Relaxed structures from a DFT study of the reaction Si2Cl6 → SiCl3* + SiCl3* (dissociative adsorption; SiCl3 = trichlorosilyl) on bare anatase TiO2(101)

They can include metastable forms, forms that only their symmetry keeps from distorting, and reference structures, such as a clean host or a free molecule. Many lattices were held, and may come from another functional. Learned potentials proposed many of the starting structures, and made any amorphous part.

A slab (6 Cl, 96 O, 2 Si and 48 Ti atoms), relaxed in r2SCAN+rVV10 with the first 36 atoms held:
152
Lattice="11.3252 0 0 0 10.2475 0 0 0 30" pbc="T T F"
O 3.773 1.525 6
O 7.548 1.525 6
O 11.323 1.525 6
O 1.886 6.649 6
O 5.661 6.649 6
O 9.436 6.649 6
O 1.886 3.627 6.66
O 5.661 3.627 6.66
O 9.436 3.627 6.66
O 3.773 8.751 6.66
O 7.548 8.751 6.66
O 11.323 8.751 6.66
Ti 3.774 3.12 6.878
Ti 7.549 3.12 6.878
Ti 11.324 3.12 6.878
Ti 1.886 8.243 6.878
Ti 5.661 8.243 6.878
Ti 9.436 8.243 6.878
Ti 3.773 0.345 7.408
Ti 7.548 0.345 7.408
Ti 11.323 0.345 7.408
O 3.773 5.083 7.402
O 7.548 5.083 7.402
O 11.324 5.083 7.402
Ti 1.885 5.469 7.408
Ti 5.66 5.469 7.408
Ti 9.435 5.469 7.408
O 1.886 10.207 7.402
O 5.661 10.207 7.402
O 9.436 10.207 7.402
O 3.774 2.171 8.378
O 7.549 2.171 8.378
O 11.324 2.171 8.378
O 1.886 7.295 8.378
O 5.661 7.295 8.378
O 9.436 7.295 8.378
O 5.66 5.044 9.447
O 9.437 5.044 9.446
O 1.886 5.042 9.453
O -0.001 10.162 9.459
O 3.773 10.162 9.459
O 7.548 10.163 9.45
Ti 3.776 1.661 10.32
Ti 7.549 1.671 10.32
Ti 11.322 1.662 10.32
Ti 1.886 6.798 10.311
Ti 5.661 6.799 10.318
Ti 9.437 6.8 10.318
O 1.886 2.069 10.367
O 5.66 2.069 10.368
O 9.437 2.07 10.368
O 0.002 7.197 10.373
O 3.771 7.197 10.374
O 7.549 7.2 10.369
O 0.001 3.566 10.935
O 3.772 3.566 10.934
O 7.549 3.566 10.939
Ti 1.886 3.937 10.989
Ti 5.659 3.95 10.985
Ti 9.439 3.95 10.985
O 1.886 8.688 10.952
O 5.659 8.691 10.95
O 9.438 8.691 10.95
Ti 0 9.075 11.015
Ti 3.772 9.075 11.016
Ti 7.549 9.078 10.995
O 7.549 0.615 11.84
O 1.887 5.73 11.844
O 5.658 5.739 11.836
O 9.439 5.739 11.835
O 0.006 0.616 11.851
O 3.766 0.616 11.851
O 5.644 3.54 12.947
O 9.452 3.54 12.947
O 1.886 3.52 12.971
O 0.005 8.661 12.983
O 3.767 8.661 12.983
O 7.548 8.667 12.963
Ti 3.776 0.193 13.822
Ti 7.549 0.206 13.813
Ti 11.321 0.193 13.822
Ti 1.886 5.345 13.766
Ti 5.663 5.335 13.797
Ti 9.435 5.335 13.798
O 7.549 5.727 13.841
O 1.886 0.593 13.88
O 5.657 0.591 13.853
O 9.44 0.591 13.853
O 0.002 5.719 13.864
O 3.77 5.718 13.865
O 7.549 2.088 14.405
O 5.661 7.209 14.437
O 9.437 7.209 14.437
O 0.002 2.076 14.471
O 3.77 2.076 14.472
Ti 1.886 2.466 14.505
Ti 5.661 2.486 14.474
Ti 9.437 2.486 14.473
O 1.886 7.196 14.468
Ti 3.776 7.599 14.536
Ti 7.549 7.612 14.491
Ti 11.322 7.599 14.535
O 1.885 4.245 15.331
O 5.678 4.247 15.323
O 9.421 4.247 15.323
O 0.004 9.374 15.365
O 3.768 9.375 15.365
O 7.547 9.378 15.351
O 5.695 2.011 16.417
O 9.4 2.012 16.415
O 7.55 7.139 16.433
O 3.806 7.149 16.473
O 11.289 7.147 16.473
O 1.886 2.049 16.552
Ti 1.887 3.94 17.249
O 7.549 4.243 17.345
O 3.778 4.253 17.289
O 11.32 4.252 17.294
Ti 5.663 3.852 17.357
Ti 9.436 3.851 17.359
Ti 3.793 8.97 17.399
Ti 7.547 8.963 17.405
Ti 11.302 8.97 17.398
O 5.659 9.354 17.401
O 9.437 9.353 17.401
O 1.885 9.452 17.405
Ti 5.672 1.085 17.93
Ti 9.423 1.084 17.927
Ti 7.549 6.186 17.932
Ti 1.885 1.036 18.043
O 1.886 5.726 18.016
Ti 3.79 6.185 18.018
Ti 11.308 6.185 18.018
O 3.794 0.61 18.123
O 11.301 0.61 18.119
O 5.675 5.686 18.139
O 9.424 5.684 18.144
O 7.548 0.559 18.158
O 5.66 2.691 18.779
O 9.436 2.688 18.779
O 0.018 7.823 18.822
O 3.755 7.823 18.822
O 7.548 7.792 18.803
O 1.89 2.871 18.974
Cl 3.649 4.765 20.336
Cl 0.139 4.754 20.355
Cl 1.87 10.16 20.439
Si 1.898 3.578 20.599
Si 1.951 1.566 21.778
Cl 3.72 1.263 22.728
Cl 1.923 4.214 22.77
Cl 0.35 1.204 22.967

A slab (6 Cl, 96 O, 2 Si and 48 Ti atoms), relaxed in r2SCAN+rVV10 with the first 36 atoms held:
152
Lattice="11.3252 0 0 0 10.2475 0 0 0 30" pbc="T T F"
O 3.773 1.525 6
O 7.548 1.525 6
O 11.323 1.525 6
O 1.886 6.649 6
O 5.661 6.649 6
O 9.436 6.649 6
O 1.886 3.627 6.66
O 5.661 3.627 6.66
O 9.436 3.627 6.66
O 3.773 8.751 6.66
O 7.548 8.751 6.66
O 11.323 8.751 6.66
Ti 3.774 3.12 6.878
Ti 7.549 3.12 6.878
Ti 11.324 3.12 6.878
Ti 1.886 8.243 6.878
Ti 5.661 8.243 6.878
Ti 9.436 8.243 6.878
Ti 3.773 0.345 7.408
Ti 7.548 0.345 7.408
Ti 11.323 0.345 7.408
O 3.773 5.083 7.402
O 7.548 5.083 7.402
O 11.324 5.083 7.402
Ti 1.885 5.469 7.408
Ti 5.66 5.469 7.408
Ti 9.435 5.469 7.408
O 1.886 10.207 7.402
O 5.661 10.207 7.402
O 9.436 10.207 7.402
O 3.774 2.171 8.378
O 7.549 2.171 8.378
O 11.324 2.171 8.378
O 1.886 7.295 8.378
O 5.661 7.295 8.378
O 9.436 7.295 8.378
O 7.548 10.167 9.449
O 1.886 5.035 9.46
O 5.659 5.041 9.452
O 9.438 5.041 9.452
O 3.774 10.168 9.456
O 11.324 10.168 9.455
Ti 3.775 1.669 10.319
Ti 7.549 1.675 10.319
Ti 11.323 1.669 10.319
Ti 1.886 6.79 10.306
Ti 5.661 6.796 10.319
Ti 9.436 6.796 10.319
O 1.886 2.075 10.369
O 5.66 2.075 10.369
O 9.437 2.075 10.369
O 0.001 7.194 10.374
O 3.771 7.194 10.374
O 7.549 7.197 10.369
O 1.886 8.689 10.938
O 5.659 8.691 10.94
O 9.438 8.691 10.94
O 0 3.566 10.954
O 3.772 3.566 10.954
O 7.549 3.567 10.951
Ti 1.886 3.936 11.015
Ti 5.66 3.952 10.996
Ti 9.438 3.952 10.996
Ti 0.001 9.074 11.003
Ti 3.771 9.074 11.004
Ti 7.548 9.077 10.989
O 0.01 0.622 11.847
O 3.762 0.622 11.847
O 7.549 0.619 11.838
O 1.886 5.732 11.845
O 5.663 5.738 11.841
O 9.435 5.738 11.841
O 7.549 8.671 12.95
O 1.886 3.525 13.01
O 5.648 3.537 12.966
O 9.449 3.537 12.966
O 0.004 8.673 12.961
O 3.768 8.673 12.962
Ti 3.775 0.212 13.809
Ti 7.549 0.215 13.804
Ti 11.323 0.212 13.809
Ti 1.886 5.334 13.763
Ti 5.662 5.33 13.807
Ti 9.435 5.33 13.807
O 1.886 0.615 13.892
O 5.656 0.605 13.852
O 9.441 0.605 13.852
O 0.001 5.715 13.857
O 3.771 5.715 13.857
O 7.549 5.713 13.857
O 7.549 2.089 14.432
O 1.886 7.21 14.433
O 5.662 7.212 14.416
O 9.436 7.212 14.416
O 0.002 2.079 14.505
O 3.77 2.079 14.506
Ti 5.661 2.489 14.501
Ti 9.436 2.488 14.501
Ti 0.001 7.601 14.497
Ti 3.771 7.601 14.497
Ti 7.549 7.614 14.474
Ti 1.886 2.464 14.591
O 5.66 4.252 15.346
O 9.437 4.252 15.346
O 0.005 9.375 15.338
O 3.767 9.375 15.338
O 7.548 9.375 15.329
O 1.886 4.291 15.365
O 5.704 2.013 16.449
O 9.392 2.013 16.449
O 3.803 7.142 16.429
O 7.548 7.139 16.418
O 11.294 7.142 16.429
O 1.886 2.115 16.613
Ti 1.886 3.892 17.239
Ti 11.246 8.967 17.349
O 5.683 9.375 17.332
O 9.412 9.375 17.33
Ti 5.66 3.854 17.384
Ti 9.437 3.854 17.384
O 0 4.246 17.363
O 3.772 4.246 17.363
O 7.548 4.234 17.37
Ti 3.85 8.967 17.35
Ti 7.548 8.961 17.383
O 1.885 9.399 17.39
Ti 7.548 6.188 17.918
Ti 5.68 1.09 17.969
Ti 9.416 1.09 17.968
O 1.885 5.764 18.015
Ti 3.779 6.199 17.975
Ti 11.317 6.199 17.974
O 3.81 0.57 18.132
O 11.286 0.569 18.132
Ti 1.886 0.841 18.119
O 5.675 5.692 18.129
O 9.421 5.691 18.128
O 7.548 0.549 18.2
O 5.652 2.696 18.811
O 9.444 2.696 18.811
O 3.846 7.844 18.772
O 7.548 7.798 18.786
O 11.249 7.843 18.771
O 1.886 2.956 19.125
Si 1.885 3.9 20.428
Cl 0.187 5.097 20.45
Cl 3.581 5.101 20.449
Si 1.884 10.136 20.623
Cl 1.882 8.133 21.119
Cl 0.149 0.545 21.576
Cl 3.621 0.54 21.575
Cl 1.888 3.204 22.305

A slab (6 Cl, 96 O, 2 Si and 48 Ti atoms), relaxed in r2SCAN+rVV10 with the first 36 atoms held:
152
Lattice="11.3252 0 0 0 10.2475 0 0 0 30" pbc="T T F"
O 3.773 1.525 6
O 7.548 1.525 6
O 11.323 1.525 6
O 1.885 6.649 6
O 5.661 6.649 6
O 9.436 6.649 6
O 1.886 3.627 6.66
O 5.661 3.627 6.66
O 9.436 3.627 6.66
O 3.773 8.751 6.66
O 7.548 8.751 6.66
O 11.323 8.751 6.66
Ti 3.774 3.12 6.878
Ti 7.549 3.12 6.878
Ti 11.324 3.12 6.878
Ti 1.886 8.243 6.878
Ti 5.661 8.243 6.878
Ti 9.436 8.243 6.878
Ti 3.773 0.345 7.408
Ti 7.548 0.345 7.408
Ti 11.323 0.345 7.408
O 3.773 5.083 7.402
O 7.548 5.083 7.402
O 11.323 5.083 7.402
Ti 1.885 5.469 7.408
Ti 5.66 5.469 7.408
Ti 9.435 5.469 7.408
O 1.886 10.207 7.402
O 5.661 10.207 7.402
O 9.436 10.207 7.402
O 3.773 2.171 8.378
O 7.549 2.171 8.378
O 11.324 2.171 8.378
O 1.886 7.295 8.378
O 5.661 7.295 8.378
O 9.436 7.295 8.378
O 5.661 5.04 9.45
O 9.436 5.039 9.45
O 1.886 5.04 9.451
O -0.001 10.162 9.452
O 3.773 10.162 9.453
O 7.549 10.162 9.451
Ti 3.774 1.666 10.322
Ti 7.549 1.668 10.322
Ti 11.323 1.666 10.321
Ti 1.888 6.792 10.319
Ti 5.661 6.794 10.321
Ti 9.437 6.793 10.321
O 1.886 2.067 10.372
O 5.661 2.067 10.37
O 9.436 2.067 10.371
O 0 7.193 10.371
O 3.774 7.193 10.371
O 7.549 7.194 10.369
O -0.001 3.563 10.941
O 3.773 3.563 10.94
O 7.549 3.563 10.941
O 1.886 8.687 10.945
O 5.661 8.688 10.946
O 9.437 8.688 10.946
Ti 1.886 3.946 10.992
Ti 5.66 3.948 10.988
Ti 9.436 3.949 10.988
Ti 3.772 9.074 10.997
Ti 7.548 9.073 10.991
Ti 11.324 9.072 10.993
O 3.772 0.607 11.846
O 7.55 0.607 11.844
O 11.324 0.607 11.846
O 1.888 5.731 11.844
O 5.662 5.733 11.842
O 9.437 5.732 11.841
O 1.886 3.523 12.961
O 5.656 3.528 12.953
O 9.438 3.529 12.957
O 0.002 8.649 12.963
O 3.773 8.647 12.969
O 7.549 8.649 12.962
Ti 3.772 0.18 13.818
Ti 7.547 0.187 13.813
Ti 11.322 0.185 13.813
Ti 1.889 5.311 13.805
Ti 5.666 5.315 13.807
Ti 9.438 5.313 13.811
O 1.885 0.57 13.865
O 5.659 0.57 13.861
O 9.437 0.572 13.863
O 0.001 5.701 13.858
O 3.774 5.698 13.865
O 7.551 5.7 13.858
O 3.773 2.066 14.44
O 7.548 2.07 14.42
O 11.323 2.066 14.437
O 5.663 7.19 14.442
O 9.438 7.193 14.435
Ti 1.884 2.461 14.49
Ti 5.658 2.468 14.476
Ti 9.434 2.469 14.479
O 1.888 7.187 14.452
Ti -0.001 7.589 14.489
Ti 3.774 7.588 14.5
Ti 7.55 7.595 14.487
O 1.884 4.221 15.345
O 5.67 4.223 15.34
O 9.443 4.228 15.346
O -0.001 9.346 15.353
O 3.77 9.348 15.358
O 7.549 9.348 15.352
O 1.879 1.975 16.446
O 5.673 1.977 16.421
O 9.416 1.983 16.423
O 7.556 7.101 16.437
O 11.306 7.101 16.439
O 3.788 7.104 16.451
Ti 1.902 3.824 17.358
Ti 5.669 3.818 17.374
Ti 9.445 3.811 17.39
O 0.002 4.197 17.384
O 3.782 4.216 17.35
O 7.555 4.207 17.372
Ti 3.773 8.934 17.401
Ti 7.544 8.928 17.402
Ti 11.322 8.938 17.386
O 1.886 9.336 17.402
O 5.661 9.322 17.391
O 9.431 9.32 17.394
Ti 5.663 1.039 17.925
Ti 9.426 1.033 17.919
Ti -0.001 6.158 17.944
Ti 7.554 6.152 17.936
Ti 1.888 1.038 17.967
Ti 3.777 6.157 17.961
O 3.783 0.539 18.14
O 11.309 0.546 18.11
O 1.885 5.662 18.109
O 7.544 0.524 18.164
O 5.671 5.649 18.161
O 9.439 5.643 18.174
O 5.667 2.648 18.786
O 9.438 2.633 18.799
O 1.952 2.673 18.809
O 0.01 7.768 18.807
O 3.771 7.769 18.817
O 7.547 7.755 18.811
Cl 1.599 0.198 20.697
Cl 3.685 4.813 20.686
Cl 0.306 4.327 20.86
Cl 4.611 1.303 21.546
Si 2.131 3.858 21.626
Si 2.624 1.553 21.859
Cl 2.165 4.574 23.535
Cl 2.168 1.027 23.768

A slab (6 Cl, 96 O, 2 Si and 48 Ti atoms), relaxed in r2SCAN+rVV10 with the first 36 atoms held:
152
Lattice="11.3252 0 0 0 10.2475 0 0 0 30" pbc="T T F"
O 3.773 1.525 6
O 7.548 1.525 6
O 11.323 1.525 6
O 1.885 6.649 6
O 5.661 6.649 6
O 9.436 6.649 6
O 1.886 3.627 6.66
O 5.661 3.627 6.66
O 9.436 3.627 6.66
O 3.773 8.751 6.66
O 7.548 8.751 6.66
O 11.323 8.751 6.66
Ti 3.774 3.12 6.878
Ti 7.549 3.12 6.878
Ti 11.324 3.12 6.878
Ti 1.886 8.243 6.878
Ti 5.661 8.243 6.878
Ti 9.436 8.243 6.878
Ti 3.773 0.345 7.408
Ti 7.548 0.345 7.408
Ti 11.323 0.345 7.408
O 3.773 5.083 7.402
O 7.548 5.083 7.402
O 11.323 5.083 7.402
Ti 1.885 5.469 7.408
Ti 5.66 5.469 7.408
Ti 9.435 5.469 7.408
O 1.886 10.207 7.402
O 5.661 10.207 7.402
O 9.436 10.207 7.402
O 3.773 2.171 8.378
O 7.549 2.171 8.378
O 11.324 2.171 8.378
O 1.886 7.295 8.378
O 5.661 7.295 8.378
O 9.436 7.295 8.378
O 5.661 5.041 9.45
O 9.436 5.04 9.45
O 1.886 5.04 9.452
O -0.001 10.162 9.452
O 3.774 10.162 9.453
O 7.549 10.163 9.451
Ti 3.774 1.666 10.322
Ti 7.549 1.668 10.322
Ti 11.324 1.667 10.322
Ti 1.887 6.792 10.32
Ti 5.661 6.794 10.321
Ti 9.437 6.794 10.321
O 1.886 2.067 10.371
O 5.661 2.068 10.371
O 9.436 2.068 10.371
O 0 7.194 10.371
O 3.773 7.193 10.371
O 7.549 7.194 10.37
O 3.773 3.564 10.939
O 7.549 3.564 10.941
O 11.324 3.564 10.94
O 1.887 8.688 10.945
O 5.661 8.688 10.946
O 9.437 8.688 10.946
Ti 1.886 3.946 10.991
Ti 5.66 3.949 10.988
Ti 9.436 3.95 10.988
Ti -0.001 9.073 10.993
Ti 3.773 9.074 10.997
Ti 7.549 9.074 10.991
O 3.772 0.607 11.846
O 7.549 0.608 11.844
O 11.324 0.607 11.846
O 1.888 5.731 11.845
O 5.661 5.733 11.842
O 9.437 5.733 11.842
O 1.886 3.523 12.96
O 5.655 3.529 12.954
O 9.438 3.53 12.956
O 0.002 8.649 12.964
O 3.772 8.648 12.969
O 7.549 8.651 12.962
Ti 3.773 0.182 13.818
Ti 7.548 0.186 13.814
Ti 11.322 0.185 13.814
Ti 1.889 5.313 13.804
Ti 5.664 5.315 13.808
Ti 9.438 5.315 13.809
O 1.885 0.572 13.863
O 5.66 0.571 13.861
O 9.437 0.572 13.862
O 0.001 5.701 13.857
O 3.774 5.699 13.865
O 7.55 5.701 13.857
O 3.773 2.066 14.44
O 7.548 2.07 14.42
O 11.322 2.066 14.438
O 5.663 7.191 14.442
O 9.437 7.193 14.435
Ti 1.885 2.461 14.488
Ti 5.66 2.468 14.476
Ti 9.435 2.471 14.477
O 1.888 7.187 14.453
Ti 0 7.59 14.491
Ti 3.775 7.59 14.502
Ti 7.55 7.595 14.488
O 1.885 4.22 15.343
O 5.672 4.224 15.34
O 9.441 4.227 15.345
O 0.001 9.347 15.354
O 3.769 9.349 15.358
O 7.549 9.349 15.354
O 1.88 1.975 16.444
O 5.672 1.977 16.421
O 9.415 1.982 16.422
O 7.555 7.1 16.437
O 11.304 7.102 16.441
O 3.79 7.105 16.451
O 3.783 4.216 17.348
Ti 1.901 3.826 17.354
Ti 5.668 3.817 17.376
Ti 9.444 3.809 17.387
O 0.002 4.198 17.38
O 7.555 4.205 17.372
Ti 3.773 8.935 17.401
Ti 7.545 8.927 17.402
Ti 11.322 8.937 17.387
O 1.885 9.336 17.404
O 5.662 9.322 17.392
O 9.432 9.319 17.396
Ti 5.663 1.037 17.924
Ti 9.426 1.033 17.918
Ti 7.554 6.151 17.936
Ti 11.324 6.158 17.947
Ti 1.888 1.039 17.964
Ti 3.778 6.157 17.962
O 3.783 0.539 18.139
O 11.31 0.547 18.108
O 1.886 5.663 18.104
O 7.545 0.524 18.162
O 5.671 5.648 18.163
O 9.439 5.642 18.174
O 5.666 2.647 18.787
O 9.439 2.632 18.797
O 1.949 2.674 18.807
O 0.01 7.767 18.809
O 3.77 7.77 18.818
O 7.547 7.754 18.811
Cl 1.587 0.21 20.701
Cl 3.668 4.826 20.676
Cl 0.282 4.358 20.816
Cl 4.58 1.339 21.569
Si 2.098 3.886 21.605
Si 2.589 1.582 21.861
Cl 2.11 4.626 23.506
Cl 2.111 1.075 23.771

A slab (6 Cl, 96 O, 2 Si and 48 Ti atoms), relaxed in r2SCAN+rVV10 with the first 36 atoms held:
152
Lattice="11.3252 0 0 0 10.2475 0 0 0 30" pbc="T T F"
O 3.773 1.525 6
O 7.548 1.525 6
O 11.323 1.525 6
O 1.885 6.649 6
O 5.661 6.649 6
O 9.436 6.649 6
O 1.886 3.627 6.66
O 5.661 3.627 6.66
O 9.436 3.627 6.66
O 3.773 8.751 6.66
O 7.548 8.751 6.66
O 11.323 8.751 6.66
Ti 3.774 3.12 6.878
Ti 7.549 3.12 6.878
Ti 11.324 3.12 6.878
Ti 1.886 8.243 6.878
Ti 5.661 8.243 6.878
Ti 9.436 8.243 6.878
Ti 3.773 0.345 7.408
Ti 7.548 0.345 7.408
Ti 11.323 0.345 7.408
O 3.773 5.083 7.402
O 7.548 5.083 7.402
O 11.323 5.083 7.402
Ti 1.885 5.469 7.408
Ti 5.66 5.469 7.408
Ti 9.435 5.469 7.408
O 1.886 10.207 7.402
O 5.661 10.207 7.402
O 9.436 10.207 7.402
O 3.773 2.171 8.378
O 7.549 2.171 8.378
O 11.324 2.171 8.378
O 1.886 7.295 8.378
O 5.661 7.295 8.378
O 9.436 7.295 8.378
O 1.886 5.04 9.45
O 5.662 5.04 9.452
O 9.436 5.04 9.45
O 3.774 10.162 9.453
O 7.548 10.163 9.452
O 11.323 10.163 9.451
Ti -0.001 1.668 10.322
Ti 3.774 1.666 10.322
Ti 7.55 1.668 10.322
Ti 1.886 6.793 10.321
Ti 5.66 6.792 10.32
Ti 9.436 6.794 10.321
O 1.887 2.068 10.371
O 5.662 2.068 10.371
O 9.436 2.069 10.371
O 3.774 7.193 10.372
O 7.548 7.193 10.371
O 11.324 7.194 10.37
O -0.001 3.564 10.942
O 3.775 3.564 10.94
O 7.549 3.564 10.941
O 1.886 8.688 10.945
O 5.661 8.688 10.945
O 9.436 8.688 10.945
Ti 1.887 3.949 10.988
Ti 5.661 3.947 10.992
Ti 9.436 3.95 10.989
Ti 3.773 9.073 10.996
Ti 7.548 9.073 10.993
Ti 11.323 9.074 10.991
O 3.776 0.607 11.846
O 7.549 0.608 11.845
O 11.324 0.607 11.843
O 1.886 5.733 11.843
O 5.659 5.731 11.845
O 9.435 5.733 11.842
O 1.893 3.528 12.955
O 5.662 3.523 12.962
O 9.433 3.53 12.957
O 3.775 8.648 12.967
O 7.546 8.649 12.964
O 0 8.651 12.961
Ti -0.001 0.186 13.813
Ti 3.775 0.183 13.816
Ti 7.55 0.186 13.814
Ti 1.885 5.314 13.809
Ti 5.659 5.311 13.806
Ti 9.436 5.314 13.811
O 1.888 0.572 13.86
O 5.663 0.572 13.863
O 9.436 0.573 13.861
O 3.774 5.698 13.865
O 7.546 5.7 13.858
O 11.323 5.701 13.857
O -0.001 2.07 14.421
O 3.775 2.066 14.44
O 7.55 2.065 14.44
O 1.885 7.191 14.441
O 9.436 7.192 14.435
Ti 1.887 2.467 14.477
Ti 5.662 2.461 14.49
Ti 9.437 2.47 14.479
O 5.66 7.187 14.452
Ti 3.773 7.591 14.5
Ti 7.548 7.589 14.49
Ti 11.323 7.594 14.486
O 1.877 4.224 15.342
O 5.662 4.221 15.345
O 9.432 4.227 15.347
O 3.779 9.349 15.356
O 7.546 9.347 15.354
O 11.323 9.349 15.352
O 1.876 1.977 16.422
O 5.666 1.974 16.447
O 9.457 1.981 16.424
O 3.759 7.105 16.449
O 7.568 7.101 16.438
O 11.319 7.1 16.435
Ti 1.88 3.815 17.377
Ti 5.648 3.824 17.358
Ti 9.429 3.808 17.39
O 3.765 4.213 17.353
O 7.546 4.195 17.383
O 11.318 4.204 17.376
Ti 0.003 8.927 17.399
Ti 3.774 8.933 17.4
Ti 7.55 8.937 17.386
O 1.886 9.322 17.385
O 5.661 9.337 17.403
O 9.44 9.317 17.395
Ti 1.885 1.036 17.924
Ti 9.446 1.031 17.92
Ti 7.55 6.157 17.943
Ti 11.32 6.151 17.934
Ti 5.659 1.038 17.968
Ti 3.771 6.156 17.958
O 3.764 0.537 18.145
O 7.562 0.544 18.112
O 5.663 5.663 18.102
O 0.003 0.523 18.161
O 1.878 5.647 18.16
O 9.434 5.644 18.17
O 1.882 2.644 18.789
O 9.435 2.631 18.799
O 5.6 2.674 18.809
O 0.003 7.754 18.808
O 3.776 7.768 18.815
O 7.536 7.765 18.806
Cl 5.962 0.228 20.723
Cl 3.885 4.833 20.68
Cl 7.274 4.375 20.82
Cl 2.978 1.375 21.616
Si 5.459 3.908 21.615
Si 4.974 1.607 21.887
Cl 5.448 4.658 23.511
Cl 5.467 1.11 23.795

A slab (6 Cl, 96 O, 2 Si and 48 Ti atoms), relaxed in r2SCAN+rVV10 with the first 36 atoms held:
152
Lattice="11.3252 0 0 0 10.2475 0 0 0 30" pbc="T T F"
O 3.773 1.525 6
O 7.548 1.525 6
O 11.323 1.525 6
O 1.886 6.649 6
O 5.661 6.649 6
O 9.436 6.649 6
O 1.886 3.627 6.66
O 5.661 3.627 6.66
O 9.436 3.627 6.66
O 3.773 8.751 6.66
O 7.548 8.751 6.66
O 11.323 8.751 6.66
Ti 3.774 3.12 6.878
Ti 7.549 3.12 6.878
Ti 11.324 3.12 6.878
Ti 1.886 8.243 6.878
Ti 5.661 8.243 6.878
Ti 9.436 8.243 6.878
Ti 3.773 0.345 7.408
Ti 7.548 0.345 7.408
Ti 11.323 0.345 7.408
O 3.773 5.083 7.402
O 7.548 5.083 7.402
O 11.324 5.083 7.402
Ti 1.885 5.469 7.408
Ti 5.66 5.469 7.408
Ti 9.435 5.469 7.408
O 1.886 10.207 7.402
O 5.661 10.207 7.402
O 9.436 10.207 7.402
O 3.774 2.171 8.378
O 7.549 2.171 8.378
O 11.324 2.171 8.378
O 1.886 7.295 8.378
O 5.661 7.295 8.378
O 9.436 7.295 8.378
O 3.773 10.163 9.45
O 7.549 10.164 9.45
O 1.886 5.039 9.451
O 5.661 5.039 9.451
O 9.436 5.038 9.452
O -0.001 10.164 9.452
Ti 3.774 1.671 10.321
Ti 7.549 1.67 10.32
Ti 11.324 1.668 10.319
Ti 1.888 6.792 10.321
Ti 5.662 6.793 10.322
Ti 9.438 6.789 10.322
O 1.886 2.07 10.369
O 5.662 2.07 10.368
O 9.437 2.069 10.37
O -0.001 7.192 10.369
O 3.774 7.193 10.369
O 7.549 7.193 10.368
O 3.773 3.563 10.946
O 7.549 3.564 10.946
O 11.324 3.563 10.945
O 1.886 8.687 10.942
O 5.662 8.688 10.943
O 9.437 8.687 10.941
Ti 1.885 3.95 10.991
Ti 9.437 3.949 10.996
Ti 5.661 3.951 10.991
Ti 3.773 9.075 10.987
Ti 7.549 9.072 10.987
Ti 11.323 9.07 10.992
O 3.773 0.609 11.841
O 7.55 0.609 11.842
O 11.323 0.607 11.845
O 1.886 5.731 11.844
O 5.662 5.731 11.843
O 9.437 5.73 11.845
O 1.884 3.525 12.963
O 5.662 3.527 12.962
O 9.437 3.523 12.968
O -0.001 8.646 12.961
O 3.773 8.653 12.957
O 7.556 8.651 12.953
Ti 3.772 0.188 13.811
Ti 7.546 0.191 13.806
Ti 11.322 0.187 13.805
Ti 1.889 5.309 13.812
Ti 5.665 5.31 13.814
Ti 9.439 5.305 13.817
O 1.884 0.576 13.858
O 5.66 0.576 13.856
O 9.437 0.575 13.864
O 0.001 5.696 13.859
O 3.774 5.696 13.859
O 7.551 5.695 13.857
O 3.774 2.068 14.435
O 7.548 2.066 14.441
O 1.889 7.188 14.44
O 5.663 7.192 14.423
O 9.439 7.188 14.441
O 11.324 2.063 14.451
Ti 1.884 2.465 14.489
Ti 5.658 2.47 14.487
Ti 9.435 2.465 14.5
Ti 0 7.583 14.489
Ti 3.775 7.592 14.478
Ti 7.55 7.592 14.475
O 0.001 9.343 15.344
O 3.769 9.349 15.346
O 7.54 9.346 15.339
O 1.884 4.223 15.352
O 5.662 4.225 15.352
O 9.441 4.225 15.356
O 1.905 1.978 16.439
O 5.656 1.977 16.436
O 0.006 7.097 16.445
O 3.796 7.104 16.424
O 7.539 7.099 16.421
O 9.423 1.982 16.45
O 9.428 9.339 17.349
Ti 1.888 3.812 17.386
Ti 5.666 3.803 17.401
Ti 9.437 3.81 17.401
O -0.001 4.211 17.403
O 3.778 4.194 17.394
O 7.549 4.198 17.389
Ti 3.766 8.932 17.389
Ti 7.542 8.94 17.375
Ti 11.31 8.947 17.356
O 1.883 9.32 17.382
O 5.655 9.329 17.373
Ti 1.886 1.033 17.945
Ti 5.657 1.027 17.935
Ti 3.784 6.155 17.92
Ti 7.548 6.161 17.924
Ti 9.433 1.032 17.959
Ti 11.323 6.161 17.965
O 0 0.538 18.107
O 1.9 5.668 18.11
O 9.428 5.661 18.142
O 3.771 0.518 18.172
O 7.54 0.524 18.161
O 5.666 5.647 18.163
O 1.875 2.642 18.807
O 5.664 2.63 18.81
O 9.439 2.645 18.817
O 3.773 7.755 18.799
O 7.544 7.77 18.787
O 11.261 7.796 18.807
Cl 0.299 5.334 20.713
Cl 9.536 9.939 20.683
Cl 1.593 9.458 20.847
Cl 8.615 6.442 21.567
Si 11.096 8.997 21.626
Si 10.604 6.692 21.873
Cl 11.069 9.732 23.527
Cl 11.069 6.181 23.785
